Computed values

H1 O2 Sc1 (space group Cmc2$_1$) | r2SCAN+rVV10 | energy of formation: -2.85 eV/atom; vs lab value: H1 O2 Sc1 (orthorhombic): formation enthalpy -1093.3 kJ/mol (298 K)
spinel MgRh$_2$O$_4$ (space group Fd$\bar{3}$m) | r2SCAN | energy of formation: -1.50 eV/atom
elpasolite Cs2LiLaCl6 (space group Fm-3m) | r2SCAN+rVV10 | density: 3.47 g/cm³ | energy above competing phases: 14 meV/atom | cohesive energy: 4.06 eV/atom; vs lab value: Cs2LiLaCl6 (elpasolite, Fm-3m): density 3.3 g/cm³ (single crystal, Ce-doped)
Se2 Ta1 Te2 Tl3 (space group Fmm2) | HSE06+D3 | computed band gap: 1.51 eV